Task: estimate the DFT (PBEsol) result for Ca2YSe in P4/nmm (compare: mixture).
Answer: DFT energy gap at the PBEsol level 0.00 eV

Q: What does DFT (PBEsol) give for tetragonal GaSiTh in I4_1md, No. 109 (compare: mixture)?
A: The DFT energy gap at the PBEsol level is 0.00 eV.

Q: What does DFT (PBEsol) give for Li4CoFeS4 in P1 (compare: mixture)?
A: The DFT energy gap at the PBEsol level is 0.00 eV.